Calculated properties

When interstitial bromine (Br<sub>i</sub>) diffusion in rhodium silicide (space group Pnma, No. 62) (stable configuration: substitutional Br on the Si sublattice plus the ejected Si atom) is calculated with r²SCAN (remark: not checked against measurements; the lowest interstitial has a host atom off its site, which may take a high barrier to reach; the small cell strains the interstitial, raising its energy; the small cell strains the saddle, raising its energy; a lower path may have been missed), the migration barrier for diffusion along [010] (without zero-point energy) is 2.16 eV and the migration barrier for diffusion along [010] (with zero-point energy) is 2.16 eV.